Simulation summary

Task: estimate the r2SCAN result for the (130) surface of Hf3HgN (Cmcm).
Answer: surface energy 1.81 J/m²

Task: estimate the HSE06 result for Cd2Sb2O7 (Fd-3m).
Answer: calculated least direct gap 2.38 eV and calculated band gap with spin-orbit coupling 2.24 eV

Task: estimate the the study of adsorption in HSE06 (starting from r2SCAN's structures) result for the (101) surface of weberite-type Pr3NbO7.
Answer: adsorption energy of H by HSE06 0.35 eV

Q: What does r2SCAN give for Ba3PdAs2 (Pnma)?
A: The volume is 32.0 Å³ per atom.

Q: What does r2SCAN+rVV10 give for the (021) surface of Ca3MgSe4 (Cmmm)?
A: The surface energy is 0.53 J/m².

Q: What does learned potential, on a structure that it relaxed and DFT didn't give for the (20-21) surface of ordered Hf0.25Zr0.75 (P6_3/mmc)?
A: The adsorption energy of CO by a learned potential, on a structure that it relaxed and DFT didn't is -3.72 eV.

Q: What does r2SCAN+rVV10 give for Sr2As2S5 (Pca21)?
A: The density is 3.71 g/cm³, the energy above competing phases is -9 meV/atom and the cohesive energy is 4.06 eV/atom.

Q: What does r2SCAN give for Li8BaPd4 (I4/mmm)?
A: The volume is 17.4 Å³ per atom.

Task: estimate the r2SCAN+rVV10 result for TaNi2Te2 (Pnma).
Answer: formation energy -0.39 eV per atom

Task: estimate the RPBE result for the (010) surface of BaPd4P2 (Cmmm).
Answer: adsorption energy of H by RPBE 0.03 eV

Task: estimate the G0W0@r2SCAN result for Tl3AsSe4 (Pnma).
Answer: calculated band gap by G0W0 1.63 eV

Q: What does r2SCAN give for Y2AlTe (R-3m)?
A: The volume is 28.3 Å³ per atom.

Task: estimate the r2SCAN result for the (110) surface of B2 CoAl (remark: on (110), next to Al and Co).
Answer: energy of CH4's fragments side by side in r2SCAN -0.08 eV

Task: estimate the r2SCAN result for the (10-11) surface of AlB2-type ThAl2.
Answer: work function 3.99 eV

Q: What does r2SCAN give for the (11-2) surface of Ca4Ti3SnSi4O20 (P-1)?
A: The surface energy is 0.80 J/m².

Q: What does r2SCAN give for KBaAg2Po4 (I4mm)?
A: The calculated band gap is 0.00 eV.